| crystal | symmetry | system | functional | net moment [μB per atom] |
|---|---|---|---|---|
| Co3Rh | P-6m2, #187 | - | PBE | 1.42 |
| FeSbO4 | Cmmm | +2.4% uniaxial strain along [010], other dimensions held | PBEsol | 0.00 |